| Formula | Space group | System | Method | Remark | ΔE_sub [eV] |
|---|---|---|---|---|---|
| Sc5SeS4 | R-3m | Br substituting for Se, 1 in 4 | r²SCAN+SOC | doubtful: it includes the strain energy of another functional's geometry | 1.3 |
| W3MoS5Te3 | P3m1 | Sc substituting for W (site 1 of 3), 1 in 9 | DFT (LDA) | doubtful: it includes the strain energy of another functional's geometry | -0.7 |
| intermetallic TiRhPdGa | I4̄m2, tetragonal | Sn on the Ga site, 1-in-8 replacement | rMS-RPBEl | doubtful: it includes the strain energy of another functional's geometry | 0.7 |
| pyrite-type plumbic oxide | - | Sb on the Pb site, 1-in-8 replacement | DFT (r2SCAN) | doubtful | -2.5 |
| Rb2Cu2STe | Amm2 | N substituting for S, 1 in 6 | SOGGA | doubtful: it includes the strain energy of another functional's geometry | 3.5 |
| intermetallic MoPd₉Ag₂ | P4/mmm, tetragonal | Mg on the Ag site, 1-in-4 replacement | hybrid DFT (HSE06) | - | -2.1 |
| RuIrNi2Al4 | R-3m | In substituting for Ir, 1 in 4 | hybrid DFT (HSE06) | - | 4.0 |
| tantalum molybdenum nitride (TaMoN) | P4/nmm, tetragonal | Pb on the Ta site, 1-in-8 replacement | DFT (PBEsol) | - | 6.1 |
| BaPd3Ge | Imma | As substituting for Ge, 1 in 6 | r²SCAN+rVV10 | - | -0.3 |
| LaPdHg | P31m | Zn substituting for Pd (next to 6 Hg and 3 La), 1 in 9 | DFT (PBEsol) | - | 0.7 |
| bismuth oxyselenide | I4/mmm, tetragonal | In on the Bi site, 1-in-10 replacement | r²SCAN+rVV10 | - | -0.3 |
| AlCuSSe | Cc, monoclinic | As on the S site, 1-in-10 replacement | WC | doubtful: it includes the strain energy of another functional's geometry | 2.2 |
| tantalum disilicide | P3₁12, trigonal | Be on the Si site, 1-in-18 replacement | PET-OMat-S (machine-learned potential) | - | 0.6 |
| intermetallic La₃Zn₂Ga | P4/mmm, tetragonal | Ag on the Zn site, 1-in-8 replacement | r²SCAN+SOC | - | 0.1 |
| BaSrHgSn | F-43m | Bi substituting for Sn, 1 in 8 | r²SCAN+D3(BJ)-ATM | - | -0.5 |
| epsilon-FeSi-type nickel monosilicide | - | vanadium on the Ni site, 1-in-16 replacement | hybrid DFT (HSE06) | - | -0.9 |
| intermetallic Mg₄Ag₃In | P4/mmm, tetragonal | Cd on the In site, 1-in-4 replacement | DFT (LDA) | doubtful: it includes the strain energy of another functional's geometry | -0.2 |
| Ti3Nb2C4 | C2/m | B substituting for C (next to 1 Nb and 5 Ti), 1 in 12 | MACE-MPA-0 (machine-learned potential) | - | 1.0 |
| AgAlTe2 | I-42d | Fe substituting for Al, 1 in 8 | MACE-MPA-0 (machine-learned potential) | - | 1.5 |
| intermetallic TiMnCoPt | F4̄3m, cubic | Hf on the Ti site, 1-in-8 replacement | optPBE-vdW | doubtful: it includes the strain energy of another functional's geometry | -0.1 |
| Al₇P₂AsSb₄ | R3m, rhombohedral | Sn on the Sb site (site 1 of 4), 1-in-16 replacement | PET-OMat-S (machine-learned potential) | - | 1.0 |
| intermetallic Rh₂In₉ | P2₁/c, monoclinic | Co on the Rh site, 1-in-8 replacement | hybrid DFT (HSE06) | - | 2.4 |
| NiSrSiN | P4/nmm, tetragonal | O on the N site, 1-in-8 replacement | DFT (r2SCAN) | - | -3.3 |
| intermetallic LiRhGa₂ | Fm3̄m, cubic | Fe on the Rh site, 1-in-8 replacement | DFT (r2SCAN) | - | 1.8 |